{"formula": "Ag(110)/LaRhO₃(100) stack, coincidence cell 2", "xc": "r2SCAN+rVV10 with HSE06 band edges", "remark": "this method failed a lab check: a barrier's change between two metals on one substrate", "barrier height Φ_Bn [eV]": 0.979, "barrier height Φ_Bp [eV]": 1.17}
{"formula": "single-layer α-In₂Se₃ (tetrahedral In down) in contact with Cu(100)", "xc": "r2SCAN+rVV10 with HSE06 band edges", "remark": "this method failed a lab check: a barrier's change between two contacts, against spectra", "barrier height Φ_Bn [eV]": 0.252, "barrier height Φ_Bp [eV]": 1.29}
{"formula": "In(001)/Ag₂SiS₃(001) stack", "xc": "r2SCAN+rVV10 with HSE06 band edges", "remark": "this method failed a lab check: a barrier's change between two metals on one substrate", "barrier height Φ_Bn [eV]": 1.10, "barrier height Φ_Bp [eV]": 1.41}
{"formula": "CoSi2 on BAs(110)", "xc": "r2SCAN with HSE06 band edges", "remark": "this method failed a lab check: a barrier's change between two contacts on one III–V crystal; this method failed a lab check: a barrier's change between two nitrides or other such compounds on Si or Ge", "barrier height Φ_Bn [eV]": 1.44, "barrier height Φ_Bp [eV]": 0.324}
{"formula": "I41md NbP(001) on P63/mmc CaIn2P2(0001)", "xc": "r2SCAN+rVV10 with HSE06 band edges", "remark": "this method failed a lab check: a barrier's change between two metals on one substrate", "barrier height Φ_Bn [eV]": 1.03, "barrier height Φ_Bp [eV]": 0.115}
{"formula": "TiIr₃(110)/ZrSe₃(001) stack", "xc": "r2SCAN+rVV10 with HSE06 band edges", "remark": "this method failed a lab check: a barrier's change between two metals on one substrate", "barrier height Φ_Bn [eV]": -0.00763, "barrier height Φ_Bp [eV]": 0.954}
{"formula": "P63/mmc Zr(0001) on Pnma LaRhO3(110)", "xc": "r2SCAN+rVV10 with HSE06 band edges", "remark": "this method failed a lab check: a barrier's change between two metals on one substrate", "barrier height Φ_Bn [eV]": 0.341, "barrier height Φ_Bp [eV]": 1.81}
{"formula": "Fm-3m Ag(110) on Pnma SrCaSi(001)", "xc": "r2SCAN+rVV10 with HSE06 band edges", "remark": "this method failed a lab check: a barrier's change between two metals on one substrate", "barrier height Φ_Bn [eV]": 0.570, "barrier height Φ_Bp [eV]": 0.272}
{"formula": "TiAl(101) on Mg-ended KMgF3(001) (cubic perovskite structure)", "xc": "r2SCAN+rVV10 with HSE06 band edges", "barrier height Φ_Bn [eV]": 3.52}
{"formula": "FePt(100)/GdGaO₃(100) stack, coincidence cell 3", "xc": "r2SCAN+rVV10 with HSE06 band edges", "remark": "this method failed a lab check: a barrier's change between two metals on one substrate; 4f levels left out", "barrier height Φ_Bn [eV]": 2.29, "barrier height Φ_Bp [eV]": 3.53}
{"formula": "Cu(111)/Ba₄Ta₂O₉(0001) stack", "xc": "r2SCAN+rVV10 with HSE06 band edges", "remark": "this method failed a lab check: a barrier's change between two metals on one substrate", "barrier height Φ_Bn [eV]": 4.76, "barrier height Φ_Bp [eV]": 0.844}
{"formula": "TiN(100)/ScAlN₂(100) [wurtzite (11-20)] stack", "xc": "r2SCAN+rVV10 with HSE06 band edges", "remark": "this method failed a lab check: a barrier's change between two metals on one substrate", "barrier height Φ_Bn [eV]": 1.57, "barrier height Φ_Bp [eV]": 2.64}
{"formula": "P63/mmc C(0001) on Cmc21 Zn2PN3(100)", "xc": "r2SCAN+rVV10 with HSE06 band edges", "remark": "this method failed a lab check: a barrier's change between two metals on one substrate", "barrier height Φ_Bn [eV]": 2.74, "barrier height Φ_Bp [eV]": 1.48}
{"formula": "interface between Sb(0001) and SrO-terminated SrTiO₃(001)", "xc": "r2SCAN+rVV10 with HSE06 band edges", "barrier height Φ_Bn [eV]": 2.35}
{"formula": "Os/InGaP₂(001)", "xc": "r2SCAN with HSE06 band edges", "remark": "this method failed a lab check: a barrier's change between two contacts on one III–V crystal; this method failed a lab check: a barrier's change between two nitrides or other such compounds on Si or Ge", "barrier height Φ_Bn [eV]": 0.786, "barrier height Φ_Bp [eV]": 0.948}
{"formula": "LaPt₂(111)/rhombohedral Al₂O₃(0001) stack", "xc": "r2SCAN+rVV10 with HSE06 band edges", "remark": "this method failed a lab check: a barrier's change between two metals on one substrate", "barrier height Φ_Bn [eV]": 3.03, "barrier height Φ_Bp [eV]": 5.17}
{"formula": "Fm-3m Ag(100) on C2/m CuNbO3(110)", "xc": "r2SCAN+rVV10 with HSE06 band edges", "remark": "this method failed a lab check: a barrier's change between two metals on one substrate", "barrier height Φ_Bn [eV]": 0.222, "barrier height Φ_Bp [eV]": 2.02}
{"formula": "InTe(100)/AlInP₂(001) [zincblende (100)] stack, coincidence cell 2", "xc": "r2SCAN+rVV10 with HSE06 band edges", "remark": "this method failed a lab check: a barrier's change between two metals on one substrate", "barrier height Φ_Bn [eV]": 1.47, "barrier height Φ_Bp [eV]": 0.716}
{"formula": "CoSi₂(111)/SnSe₂(0001) stack", "xc": "r2SCAN+rVV10 with HSE06 band edges", "remark": "this method failed a lab check: a barrier's change between two metals on one substrate", "barrier height Φ_Bn [eV]": 0.186, "barrier height Φ_Bp [eV]": 1.08}
{"formula": "Ag(110)/LiZnP(110) stack, coincidence cell 2", "xc": "r2SCAN+rVV10 with HSE06 band edges", "remark": "this method failed a lab check: a barrier's change between two metals on one substrate", "barrier height Φ_Bn [eV]": 1.02, "barrier height Φ_Bp [eV]": 0.831}
{"formula": "BaSi₆/Si(001)", "xc": "r2SCAN with HSE06 band edges", "barrier height Φ_Bn [eV]": 0.581, "barrier height Φ_Bp [eV]": 0.538}
{"formula": "Fm-3m Pt(100) on P63mc InN(10-10), fit 3", "xc": "r2SCAN+rVV10 with HSE06 band edges", "remark": "this method failed a lab check: a barrier's change between two metals on one substrate", "barrier height Φ_Bn [eV]": -0.457, "barrier height Φ_Bp [eV]": 1.14}
{"formula": "Re(0001)/BeSe(111)B stack, coincidence cell 2", "xc": "r2SCAN+rVV10 with HSE06 band edges", "remark": "this method failed a lab check: a barrier's change between two metals on one substrate", "barrier height Φ_Bn [eV]": 0.896, "barrier height Φ_Bp [eV]": 2.44}
{"formula": "interface between Cu(111) and polar orthorhombic hafnia-structured ZrO₂(100)", "xc": "r2SCAN+rVV10 with HSE06 band edges", "barrier height Φ_Bn [eV]": 1.36, "measured": "Cu on ZrO2: Schottky barrier for electrons 3.25 eV (ALD film on (100) Si, internal photoemission)"}
{"formula": "Im-3m Fe(110) on P42/nmc HfO2(100)", "xc": "r2SCAN+rVV10 with HSE06 band edges", "remark": "this method failed a lab check: a barrier's change between two metals on one substrate", "barrier height Φ_Bn [eV]": 1.55, "barrier height Φ_Bp [eV]": 4.75}
{"formula": "TiSi on CdTe(001)", "xc": "r2SCAN with HSE06 band edges", "remark": "this method failed a lab check: a barrier's change between two contacts on one III–V crystal; this method failed a lab check: a barrier's change between two nitrides or other such compounds on Si or Ge", "barrier height Φ_Bn [eV]": 0.656, "barrier height Φ_Bp [eV]": 0.587}
{"formula": "hexagonal C(0001)/Ge(100) stack", "xc": "r2SCAN+rVV10 with HSE06 band edges", "remark": "this method failed a lab check: a barrier's change between two metals on one substrate", "barrier height Φ_Bn [eV]": 0.781, "barrier height Φ_Bp [eV]": -0.110}
{"formula": "Cmcm Nb2B3(010) on P42/mnm MnF2(100)", "xc": "r2SCAN+rVV10 with HSE06 band edges", "remark": "this method failed a lab check: a barrier's change between two metals on one substrate", "barrier height Φ_Bn [eV]": 2.32, "barrier height Φ_Bp [eV]": 2.50}
{"formula": "TiN(100)/TmN(100) stack", "xc": "r2SCAN+rVV10 with HSE06 band edges", "remark": "this method failed a lab check: a barrier's change between two metals on one substrate; 4f levels left out", "barrier height Φ_Bn [eV]": -0.326, "barrier height Φ_Bp [eV]": 1.26}
{"formula": "interface between Sn(100) and AlF₃(011̄2)", "xc": "r2SCAN+rVV10 with HSE06 band edges", "barrier height Φ_Bn [eV]": 1.41}
{"formula": "Pt(100)/hexagonal GaN(101̄0) stack", "xc": "r2SCAN+rVV10 with HSE06 band edges", "remark": "this method failed a lab check: a barrier's change between two metals on one substrate", "barrier height Φ_Bn [eV]": 1.82, "barrier height Φ_Bp [eV]": 1.38, "measured": "Pt on GaN: Schottky barrier for electrons 1.08 eV, Schottky barrier for holes 1.4 eV (chemically cleaned, air-exposed surface, SXPS)"}
{"formula": "PtCoO₂(0001)/Ge₂Sb₂Te₅(0001) stack, coincidence cell 2", "xc": "r2SCAN+rVV10 with HSE06 band edges", "remark": "this method failed a lab check: a barrier's change between two metals on one substrate", "barrier height Φ_Bn [eV]": 0.0646, "barrier height Φ_Bp [eV]": 0.268}